1. Cu2BeGeTe4 [I-4]: r2SCAN meta-GGA phonon thermal conductivity κph in the direction where it is highest, from the Boltzmann equation with r2SCAN at 300 K 11.98 W m⁻¹ K⁻¹